Simulation summary

LuAP (LuAP) / r2SCAN, at 300 K with vibrations / r2SCAN volume at 300 K including vibrational effects: 10.03 Å³ per atom
cadmium beryllium telluride CdBe3Te4 [#215], (310) surface plane / r2SCAN meta-GGA (remark: perhaps lowered by a distortion) / surface energy per unit area: 0.52 J/m^2
arsenic pentoxide (As2O5) [#15] / r2SCAN+rVV10 / elastic shear modulus: 38 GPa / Young's modulus: 95 GPa
arsenic dioxide (AsO2) [#4] / r2SCAN+rVV10 / K_0: 29 GPa
sodium copper telluride NaCuTe [#194], (0001) surface plane / the study of adsorption in HSE06 (starting from r2SCAN's structures) / CO adsorption energy (HSE06): -0.36 eV
Mg3HgTe4 [P-43m] / HSE06 hybrid DFT / calculated electronic band gap: 1.99 eV
ordered In0.5Ga0.25Al0.25P [#7] / r2SCAN with spin-orbit coupling / split-off energy Δ_0 at the VBM in r²SCAN: 0.082 eV / r2SCAN spin splitting at the valence band maximum: 0.000 meV / linear spin-splitting coefficient at the valence band maximum (r2SCAN): 0.00 eV Å / relative weight of the Rashba component in the r2SCAN valence-band-edge spin texture: 0.00 % / r2SCAN spin splitting at the conduction band minimum: 0.000 meV
Ti-W-Fe-Al compound TiWFe4Al2 [#160] / r2SCAN meta-GGA / magnetization M: 0.00 μ_B/atom
potassium vanadium nitride KVN2 [#122] / r2SCAN+rVV10 / formation enthalpy: -0.99 eV atom⁻¹
(0001) ordered Li2MgHf0.5Zr1.5N4 surface [#166] / r2SCAN meta-GGA / ionisation energy: 2.34 eV
La4Cu3Si3I [#187] / r2SCAN meta-GGA / weighted surface energy of the Wulff shape: 0.74 J/m^2 / proportion of the equilibrium particle surface occupied by the dominant facet type: 49 % / particle flatness (Wulff model): 2.42 / Wulff shape elongation: 1 / sphericity of the Wulff shape: 0.83 / formation energy E_f of 5 nm NPs: -0.664 eV atom⁻¹
CuNi2(PO4)2 [P21/c], (11-1) surface / r2SCAN+U+rVV10 / surface energy per unit area: 1.11 J/m^2
aluminum vanadium oxide Al3VO6 [#15] / r2SCAN+U (on a learned potential's structures, which DFT didn't relax again where its forces were small, with any size correction from that potential's own relaxations) / interstitial H migration barrier along the lowest-energy path: 1.33 eV
tantalum tungsten nitride Ta35WN18 [#8], (11-2) surface plane / DFT (PBEsol) / surface energy per unit area: 3.27 J/m^2
titanium ruthenium antimonide Ti16Ru15Sb [#225], (111) surface plane / r2SCAN meta-GGA / surface energy per unit area: 2.53 J/m^2
CaCu4P2 [P42/mnm] / r2SCAN meta-GGA / elastic shear modulus: 61 GPa / Young's modulus: 156 GPa